compound & space group & theory & ΔH$_{f}$ [eV per atom] \\
\hline
Pt$_{9}$YSb$_{2}$ & P4/mmm & r²SCAN & -0.45 \\
PuNiRbS$_{3}$ & Cmcm & r²SCAN & -1.49 \\
Al(HPO$_{4}$)(H$_{2}$PO$_{4}$)·4H$_{2}$O & P2$_{1}$ & r2SCAN+rVV10 & -1.69 \\
InZn$_{2}$Pt$_{2}$RhY$_{3}$ & Amm2 & r²SCAN & -0.96 \\
CdCaSrO$_{2}$Cl$_{2}$ & Cm & r²SCAN & -2.43 \\
GaNa$_{3}$As$_{2}$ & Ibam & r2SCAN+rVV10 & -0.55 \\
PbAgLiBr$_{4}$ & Imma & r2SCAN+rVV10 & -1.03 \\
Cu$_{2}$PdY$_{2}$ & C2/m & r²SCAN & -0.46 \\
AuCaF$_{5}$ & P$\bar{1}$ & r²SCAN & -2.47 \\
PtThH & P2$_{1}$/m & r²SCAN & -1.00 \\
TlHfTaO6 & P42nm & r²SCAN & -2.65 \\
AgNi$_{8}$Sc$_{3}$ & R3m & r²SCAN & -0.40 \\
Pt$_{7}$ScBa$_{2}$As$_{3}$ & I$\bar{4}$m2 & r²SCAN & -0.95 \\
SnV$_{2}$Ta & P4/mmm & r²SCAN & -0.10 \\
Cu$_{3}$O$_{6}$P & Cmc2$_{1}$ & r²SCAN & -1.25 \\
CuPtMg$_{2}$ & Fm$\bar{3}$m & r²SCAN & -0.53 \\
KIrF6 & R-3 & r²SCAN & -2.14 \\
Sm$_{2}$OSeF$_{2}$ & P6$_{3}$/m & r²SCAN & -3.73 \\
Sr2FeRuO6 & Fm-3m & r2SCAN+U & -2.29 \\
SnKAsTe$_{3}$ & P2$_{1}$/m & r2SCAN+rVV10 & -0.41 \\
MnFr$_{2}$I$_{6}$ & Fm$\bar{3}$m & r2SCAN+U+rVV10 & -1.03 \\
CrTl$_{2}$Cl$_{5}$ & P4/mmm & r2SCAN+U+rVV10 & -1.27 \\
RhCu4Zn & C2/m & r²SCAN & -0.09 \\
TiZr$_{2}$Sc$_{6}$ & P4$_{2}$/mnm & r²SCAN & 0.08 \\